Simulation summary

1. gaseous V(iPr-amd)(C5Me5)Cl, from the P21/c crystal, 4 f.u. per primitive cell: r²SCAN on an unrelaxed geometry taken from a crystal S = 0 state energy relative to S = 1 114 kJ/mol